{"formula": "PuPt2Si2 (plutonium platinum silicide)", "sg": "#129", "case": "(100)-oriented surface, 6.3 Å film", "xc": "LDA", "remark": "not the ground state", "density of states within about 0.2 eV of the Fermi level [states/eV per atom]": 2.475, "spin polarisation near the Fermi level [%]": 75.62, "largest spin moment on one atom [μB]": 5.147}
{"formula": "Hf3ZrN3 (hafnium zirconium nitride)", "sg": "#160", "case": "boron substituting for nitrogen (site 3 of 3), 1 in 12", "xc": "HSE", "density of states within about 0.4 eV of the Fermi level [states/eV per atom]": 0.350}
{"formula": "TiAu2Ga", "sg": "P4/mmm", "xc": "r²SCAN", "net moment [μB/atom]": 0.3}
{"formula": "CdHg5STe5", "sg": "#8", "case": "neutral antisite tellurium on the mercury sublattice (site 2 of 5), 36-atom cell", "xc": "HISS", "remark": "doubtful", "theoretical widest gap near the Fermi level [eV]": 0.779, "theoretical gap between filled and empty levels [eV]": 0.779}
{"formula": "intermetallic LaPdAl11", "sg": "#2", "case": "neutral aluminum vacancy defect (next to 9 Al, 2 La and 1 Pd), 26-atom cell", "xc": "r²SCAN", "mean outward shift of the defect site's first shell of neighbours [Å]": -0.034, "largest shift of a host atom [Å]": 0.173}
{"formula": "Ni3Sb (nickel antimonide)", "sg": "#139", "case": "(100)-oriented surface, 5.5 Å film", "xc": "LDA", "density of states within about 0.2 eV of the Fermi level [states/eV per atom]": 1.393}
{"formula": "NH4At", "sg": "P-43m", "case": "(110) surface, 12.3 Å film", "xc": "HSE", "distance between the film's outermost nuclei [Å]": 10.77, "shortest distance between two atoms [Å]": 1.017}
{"formula": "intermetallic Co2NiAg", "sg": "#99", "case": "(110)-oriented surface, 5.5 Å film", "xc": "r²SCAN", "remark": "doubtful: it includes the strain energy of another functional's geometry", "surface energy [J/m2]": 1.8}
{"formula": "Y3Cu4Zn2", "sg": "C2/m", "case": "(010) surface, 6.4 Å film", "xc": "SevenNet-l3i5 (machine-learned potential)", "surface energy [J/m2]": 0.9}
{"formula": "LaTi2Zn9", "sg": "C2/m", "case": "neutral Ti vacancy, 36-atom cell", "xc": "r²SCAN", "density of states within about 0.4 eV of the Fermi level [states/eV per atom]": 0.416, "spin polarisation near the Fermi level [%]": -3.22, "net spin moment of the cell [μB]": 6.846, "largest spin moment on one atom [μB]": 1.145}
{"formula": "intermetallic Zr4NiGa", "sg": "#97", "xc": "LDA", "remark": "doubtful: it includes the strain energy of another functional's geometry", "energy of formation [eV/atom]": -0.4}
{"formula": "Zr5TaAsN5", "sg": "P1", "case": "far pair", "xc": "PET-OMAD-S (machine-learned potential)", "remark": "doubtful: the cells may differ in a second way, such as a distortion that only some of them made, so their differences needn't come from the stated change", "interaction energy of the pair (negative for attraction) [eV]": -0.502}
{"formula": "La2Cu2O5", "sg": "Pbam", "case": "Zn substituting for Cu, 1 in 8", "xc": "optB88-vdW", "density of states within about 0.4 eV of the Fermi level [states/eV per atom]": 0.228}
{"formula": "La2Sc2Ge2N", "sg": "#139", "case": "neutral scandium vacancy defect, 35-atom cell, from the pure elements", "xc": "HSE", "remark": "doubtful: it includes the strain energy of another functional's geometry", "defect formation energy [eV]": 2.7}
{"formula": "Sr2P (strontium phosphide)", "sg": "#166", "case": "(11-20)-oriented surface, 11.1 Å film", "xc": "r²SCAN", "density of states within about 0.2 eV of the Fermi level [states/eV per atom]": 0.316}
{"formula": "intermetallic Ca3Ga4Al2", "sg": "#12", "case": "neutral calcium vacancy defect (12-fold site), 27-atom cell", "xc": "LDA", "density of states within about 0.4 eV of the Fermi level [states/eV per atom]": 0.390}
{"formula": "Cu2GeSSe2", "sg": "#8", "case": "nitrogen substituting for sulfur, 1 in 6", "xc": "N12", "substitution energy [eV]": 1.5}
{"formula": "Li2MgCl4 (lithium magnesium chloride)", "sg": "#65", "case": "antimony substituting for magnesium, 1 in 4", "xc": "BEEF-vdW", "remark": "doubtful: it includes the strain energy of another functional's geometry", "substitution energy [eV]": 5.3}
{"formula": "YTaN2O", "sg": "#62", "xc": "HSE", "energy of formation [eV/atom]": -2.1}
{"formula": "YbAg2Si2", "sg": "I4/mmm", "xc": "OFR2", "density of states within about 0.2 eV of the Fermi level [states/eV per atom]": 0.272}
{"formula": "intermetallic Ag3Cu7", "sg": "#99", "case": "(110)-oriented surface, 7.7 Å film", "xc": "MEAM (force field)", "surface energy [J/m2]": 1.1}
{"formula": "In2NP", "sg": "#8", "xc": "mBEEF", "theoretical gap between filled and empty levels [eV]": 0.000}
{"formula": "CaRu2O6 (calcium ruthenium oxide)", "sg": "#162", "xc": "MACE-MPA-0 (machine-learned potential)", "bulk modulus [GPa]": 68}
{"formula": "Li2PdBr6 (lithium palladium bromide)", "sg": "#162", "case": "neutral lithium vacancy defect, 27-atom cell, from the pure elements", "xc": "PET-OMat-S+D3(BJ) (machine-learned potential)", "defect formation energy [eV]": 4.0}
{"formula": "Ni2CuAl4", "sg": "R3m", "xc": "TM", "density of states within about 0.4 eV of the Fermi level [states/eV per atom]": 0.483}
{"formula": "intermetallic Mn2Co3CuNi2", "sg": "#69", "xc": "BEEF-vdW", "net moment [μB/atom]": 1.6}
{"formula": "RbCaCl3", "sg": "R3c", "case": "neutral Ca-on-Rb antisite, 40-atom cell", "xc": "DD-PBE0", "theoretical widest gap near the Fermi level [eV]": 5.903, "theoretical gap between filled and empty levels [eV]": 2.188, "net spin moment of the cell [μB]": 1, "largest spin moment on one atom [μB]": 0.077}
{"formula": "PtSSe", "sg": "P-3m1", "case": "sheet, 4 layers", "xc": "r²SCAN+rVV10", "ionization energy [eV]": 5.8}
{"formula": "TiTaAl2C4", "sg": "C2/m", "xc": "GGA-PBEsol", "density of states within about 0.2 eV of the Fermi level [states/eV per atom]": 0.329}
{"formula": "intermetallic YMnAu4", "case": "(110)-oriented slab, about 8 Å thick", "xc": "HSE", "theoretical band gap [eV]": 0.0}
{"formula": "CsSr2BiO5 (cesium strontium bismuth oxide)", "sg": "#71", "xc": "evGW0@r²SCAN", "onset of strong absorption (10 per μm) [eV]": 4.271, "reflectance at 589 nm [%]": 10.18, "refractive index at 589 nm": 1.937, "extinction coefficient at 589 nm": 0.000, "refractive index at 193 nm": 2.135, "extinction coefficient at 193 nm": 0.170}
{"formula": "intermetallic Ba2Ga3Al", "sg": "#69", "case": "zirconium substituting for barium (next to 4 Al and 8 Ga), 1 in 8", "xc": "HSE", "density of states within about 0.4 eV of the Fermi level [states/eV per atom]": 0.465}